Calculated properties

c-elemental silicon, Ta in an interstitial position (Ta_i), charge 0, spin 1/2, about C3v symmetry, nucleus: Si with 4 Si at 2.34 to 2.35 Å, 4.53 Å from the atom with the most spin, mean of 3 alike | PBEsol on HSE06 geometries (remark: sensitive to the k-mesh; the isotropic part lacks core polarization) | A_iso(²⁹Si): -18.7 MHz | A_dip(²⁹Si) (A∥ = A_iso + 2A_dip): -0.42 MHz
alpha-quartz silicon(IV) oxide in P3221, N-Al pair (N_O–Al_Si), charge +1, spin 1/2, about C1 symmetry, nucleus: Si with 4 O at 1.59 to 1.65 Å, 4.19 Å from the atom with the most spin | r2SCAN on HSE06 geometries (remark: the isotropic part lacks core polarization) | A_iso(²⁹Si): -5.73 MHz | A_dip(²⁹Si) (A∥ = A_iso + 2A_dip): -0.68 MHz
4H-carborundum, O-B pair (O_C–B_Si), 4H polytype, charge 0, spin 1/2, on the hexagonal site of C and the quasi-cubic site of Si, about Cs symmetry, nucleus: Si with 1 O at 1.85 Å and 3 C at 1.85 to 1.86 Å, 3.6 Å from the atom with the most spin, mean of 2 alike | PBEsol on HSE06 geometries (remark: rough, as it's sensitive to the k-mesh; the isotropic part lacks core polarization) | A_iso(²⁹Si): -26.8 MHz | A_dip(²⁹Si) (A∥ = A_iso + 2A_dip): -4.77 MHz
beta-trisilicon tetranitride in P63/m, O-vacancy pair (O_i–V_Si), charge -3, spin 1/2, about Cs symmetry, nucleus: Si with 4 N at 1.72 to 1.75 Å, 2.47 Å from the atom with the most spin, mean of 2 alike | r2SCAN on HSE06 geometries (remark: the isotropic part lacks core polarization) | A_iso(²⁹Si): -0.36 MHz | A_dip(²⁹Si) (A∥ = A_iso + 2A_dip): -2.75 MHz